First-principles data

Formula	Symmetry	Functional	Lowest optical phonon frequency at Γ (imaginary shown as negative) [cm-1]
tetragonal CGePb2	P-4m2, tetragonal	rev-vdW-DF2	40.51